InCu2BSe4 (space group I-4, No. 82), compare: mixture
functional: BEEF-vdW against the same mixture relaxed again
energy in BEEF-vdW above the mixture of its competing phases: 53 meV per atom

B$_{4}$LaW (space group Cmmm), compare: mixture
functional: BEEF-vdW against the same mixture relaxed again
energy in BEEF-vdW above the mixture of its competing phases: 24 meV per atom

Al$_{2}$Mn$_{3}$Ni$_{3}$ (space group R3m), compare: mixture
functional: BEEF-vdW against the same mixture relaxed again
energy in BEEF-vdW above the mixture of its competing phases: 19 meV per atom

Mg3Ga10As12 (space group P3m1), compare: mixture
functional: BEEF-vdW against the same mixture relaxed again
energy in BEEF-vdW above the mixture of its competing phases: 34 meV per atom